[PBE0-D3(BJ)//ωB97X-D3(BJ)] cleavage of the LaClI–Cl bond in gas-phase LaCl₂I (remark: not checked against measurements): bond dissociation energy at 0 K = 5.22 eV
[PBEsol on HSE06 geometries] HfO2/SiO2 on Si(110), Si dangling bond (backed by three Si, a centre of the Pb family) (charge +1; 1.1 Å into the Si from the Si/SiO2 interface at the channel's upper face; nearest its centre are Si at 0.0 Å, Si at 2.3 Å and Si at 2.3 Å) in a stack (remark: atoms' shifts narrowly missed their lab check; one small model of the interface): defect-induced initial-state ΔEB(Si 2p) for one atom at a distance of 3.7 Å from the defect center = 0.26 eV, defect-induced initial-state ΔEB(Si 2p) for one atom at a distance of 3.8 Å from the defect center = 0.38 eV, defect-induced initial-state ΔEB(Si 2p) for one atom at a distance of 3.9 Å from the defect center = 0.32 eV, defect-induced O 1s core-level binding energy shift (initial-state approximation, single atom at 3.9 Å from the defect centre, lower-valued of 2 groups there) = 0.13 eV, initial-state O 1s core-level shift (CLS) in binding energy due to the defect for a single atom at 3.9 Å from its centre (higher in value of 2 inequivalent sites there) = 0.25 eV, defect-induced initial-state ΔEB(Si 2p) for one atom at a distance of 4.0 Å from the defect center = 0.27 eV
[PBEsol on rescaled r2SCAN geometries] cobalt disilicide (Fm3̄m, No. 225), free-standing (111) nanofilm (thickness 2.45 nm), 24 atomic layers thick, terminated on each side by Si 0.77 Å above the next Co plane before relaxation, current in the [101̄] direction at 300 K (remark: not checked against measurements): width-normalized ballistic conductance = 24.4 G₀/nm, ballistic Landauer conductance per cross-sectional area G/A = 0.771 ×10¹⁵ S/m², ballistic G/A as a fraction of the bulk value = 0.959, conductivity relative to bulk at the same constant relaxation time = 0.763
[B2GP-PLYP-D3(BJ)//ωB97X-D3(BJ)] the gas-phase dissociative ionization e⁻ + AlCl3(CO) → AlCl3⁺ + CO + 2 e⁻ (remark: not checked against measurements): 0 K thermochemical threshold energy = 11.89 eV